| Crystal | System | Method | Density of states within about 0.2 eV of the Fermi level [states/eV per atom] |
|---|---|---|---|
| BeOs₂Si | (110) thin film, ≈8-Å-thick layer, indices in the ordered crystal's lattice basis | vdW-DF-cx | 0.727 |